cubic BaSrZr2O6 (space group #225) by DFT-PBE (remark: doubtful: it includes the strain energy of another functional's geometry) => total-energy difference E − E(ordered Amm2) 3.365 meV atom⁻¹